Simulation summary

| Formula | System | Functional | Remark | Mean cation Bader charge Q_B in cation layer 1 from the surface, averaged over the upper and lower faces [e] | Mean cation Bader charge Q_B in cation layer 2 from the surface, averaged over the upper and lower faces [e] | Mean cation Bader charge Q_B in cation layer 3 from the surface, averaged over the upper and lower faces [e] |
|---|---|---|---|---|---|---|
| free-standing HfO₂ slab (parent phase: tetragonal P42/nmc, orientation: (110), cation layers: 6) | indexed with a = 3.6 Å, b = 3.6 Å, c = 5.2 Å, coverage of 4 H₂O per 26 Å² on each surface | r²SCAN+rVV10 | not checked against measurements | 2.70 | 2.66 | 2.67 |